Compound & Symmetry & System & Functional & Remark & Result \\
\hline
Fe$_{3}$Co$_{2}$Pd & P-3m1 & - & MACE-MPA-0 (machine-learned potential) & without LO-TO splitting & highest optical phonon frequency at Γ 254 cm^-1 \\
HfV$_{5}$CN$_{5}$ & P3m1 & - & MACE-MPA-0 (machine-learned potential) & - & mean atomic volume 9.6 A^3/atom \\
Sr$_{2}$PdAu$_{3}$Ge$_{4}$ & Ibam & Ibam site ordering, fraction of unlike pairs = 25% & optB88-vdW & doubtful: it includes the strain energy of another functional's geometry & enthalpy of formation -0.54 eV atom⁻¹ \\
WNb$_{3}$O$_{8}$ & Pmmm & - & PBE & - & enthalpy of formation -2.36 eV atom⁻¹ \\
ordered Sn$_{0.5}$Si$_{1.5}$GeC & Pm & under 20 GPa pressure & r²SCAN & - & a 4.647 angstrom; b 2.989 angstrom; lattice parameter c 7.839 angstrom; mass density 5.678 g cm⁻³; average nearest-neighbor distance ⟨d$_{NN}$⟩ 2.000 angstrom \\
Sr$_{2}$RuNbO$_{6}$ & P4/mmm & - & SevenNet-l3i5 (machine-learned potential) & - & enthalpy of formation -2.32 eV atom⁻¹ \\
Fe4Co3Ni & I4/mmm & +2.4% biaxial strain in the (100) plane, other dimensions held & rVV10 & - & density of states within about 0.2 eV of the Fermi energy 1.106 states/eV per atom; spin polarization around the Fermi energy -72.09 %; largest local magnetic moment (spin contribution) 2.787 Bohr magnetons \\
Ag2CuAl9 & P4/mmm & - & PBEsol & - & calculated bandgap 0.00 eV \\